bare monoclinic-phase HfO2 (-111) substrate, Cl atom (bonded to 2 Hf of the surface) of reacted SiMe2Cl2 (split into C2H6ClSi (on Hf and O) and Cl (on Hf)), adsorbate coverage of 0.76 per nm² by HSE06 ΔSCF on r2SCAN+rVV10 geometries (remark: its lab check passed, but had no case like this; other products may be lower) -> core-level Cl 2p3/2 binding energy (from the vacuum level of the adsorbate-free surface, calibrated to one measured line) 203.56 eV
β-Si3N4(0001) surface with 6.0 OH and 6.0 NH groups per nm², Cl atom (bonded to Al; accepting an H bond from N, accepting 2 H bonds from O) of intact adsorbed AlMe2Cl, adsorbate coverage of 0.67 per nm² by r2SCAN ΔSCF on r2SCAN+rVV10 geometries (remark: its lab check passed, but had no case like this; the surface is metastable, as it has a lower form; a bond of the surface opens) -> core-level Cl 2p3/2 binding energy (from the vacuum level of the adsorbate-free surface, calibrated to one measured line) 203.82 eV